Calculated properties

According to HSE06 hybrid DFT, Ga substituting for In (site 1 of 4) in a sheet of In4Se3S (6.25% Ga) has a calculated widest gap near the Fermi level of 2.339 eV and a calculated gap between filled and empty levels of 2.339 eV. According to HSE06 hybrid DFT, Ag substituting for Sr in BaSrTiS4 (space group P21/m) (1 in 4) has a calculated widest gap near the Fermi level of 1.920 eV, a calculated gap between filled and empty levels of 0.947 eV, a net spin moment of the cell of 1 μB and a largest spin moment on one atom of 0.218 μB. At the HSE06 hybrid DFT level, the neutral O self-interstitial in K4 O4 Th1 (space group C2/m) (periodic cell with 27 atoms) (remark: doubtful) shows a calculated widest gap near the Fermi level of 1.268 eV. According to GW (G₀W₀@r2SCAN), a substitutional F impurity at the H site (next to 2 K and 4 Rb) in H4 K1 Rb3 (space group Pm-3m) (sublattice concentration 1/16) has a calculated widest gap near the Fermi level of 5.226 eV and a calculated gap between filled and empty levels of 5.226 eV.